O vacancy near the amorphous ZrO₂/amorphous Al₂O₃ interface, 3.1 Å into the amorphous Al2O3 from interface 2, at a site bonded to 3 Al by HISS (remark: one site in one model; the defect moves or rebonds away from this site; not converged with the cell's size; a lower structure may be missing; the same calculation in HSE06 missed its lab check) -> (+2/0) charge transition level above the VBM of amorphous ZrO₂ 4.93 eV